Computed values

We ran r2SCAN on an O atom (bonded to 1 In, 2 Ga and 1 Zn; 2.84 Å from the defect) at an O vacancy holding one H (charge -1; as H on metal; the missing O was bonded to 2 In, 1 Ga and 1 Zn; nearest metals Zn at 1.7 Å, Ga at 1.7 Å, In at 2.0 Å, In at 2.3 Å and Zn at 3.2 Å) in a-InGaZnO<sub>4</sub> obtained at a quenching rate of 3 K ps⁻¹ (remark: not checked against measurements; a learned potential made the glass; it may ionize in a larger cell; metals trap two of the electrons, and in HSE06 such forms are almost never as stable as charge +1; without the cell's charged background, about 0.2 eV higher per unit of positive charge; with the core hole its sign may differ) and found that its O 1s BE shift (initial state only) vs. mean O BE of the defect-free film is 0.75 eV and its initial-state O 1s core-level binding energy shift relative to the same atom in the defect-free structure is 0.11 eV.